* KYSi₂O₆ (I4̄2m, no. 121): MACE-MPA-0+D3(BJ) (machine-learned potential) volume 9.4 Å³/atom
* zirconium diselenide (ZrSe₂) (P4₂/nmc, no. 137), pressure: 2 GPa: DFT (PBE) volume 23.6 Å³/atom